Calculated properties

Within r2SCAN meta-GGA, Ca3Pd2Ge7 (Cmmm, orthorhombic) is found to have an imaginary part of the interband dielectric function at 3 eV of 12 and an imaginary part of the interband dielectric function at 5 eV of 6.3.
Zr2Fe3Si (P63/mmc, hexagonal) was studied in r2SCAN meta-GGA, where its imaginary part of the interband dielectric function at 3 eV equals 16 and its imaginary part of the interband dielectric function at 5 eV equals 10.
Within r2SCAN meta-GGA, Sr2Pd3Ga (P63/mmc, hexagonal) is found to have an imaginary part of the interband dielectric function at 3 eV of 12 and an imaginary part of the interband dielectric function at 5 eV of 4.8.
Within r2SCAN meta-GGA, Sc6MgIn (P4/mmm, tetragonal) is found to have an imaginary part of the interband dielectric function at 0.5 eV of 55, an imaginary part of the interband dielectric function at 0.75 eV of 49, an imaginary part of the interband dielectric function at 1 eV of 34, an imaginary part of the interband dielectric function at 1.25 eV of 30, an imaginary part of the interband dielectric function at 1.5 eV of 20 and an imaginary part of the interband dielectric function at 2 eV of 13.